Calculated properties

We ran HSE06 on cubic Si20C3 (No. 223) and found that its theoretical bandgap is 0.42 eV. We ran HSE06 on orthorhombic MnMgB4 (No. 55) (spin-unpolarized) and found that its theoretical bandgap is 0.00 eV. When tetragonal InZnLiP2 (No. 115) is calculated with HSE06, the theoretical bandgap is 1.71 eV. We ran HSE06 on CaMg4O5 (R-3m) and found that its theoretical bandgap is 6.01 eV. We ran HSE06 on rhombohedral magnesium nitride (No. 160) and found that its theoretical bandgap is 2.32 eV. In experiments on Mg3N2 (anti-bixbyite, Ia-3), the band gap is 2.8 eV. When triclinic Zr3HfO8 (No. 1) is calculated with r²SCAN, the theoretical bandgap is 4.43 eV. We ran an optimally tuned hybrid with spin-orbit coupling on orthorhombic aluminium arsenate (No. 63) and found that its theoretical bandgap is 6.59 eV. When orthorhombic GaLuCs2O4 (No. 36) is calculated with r2SCANh, the theoretical bandgap is 4.42 eV.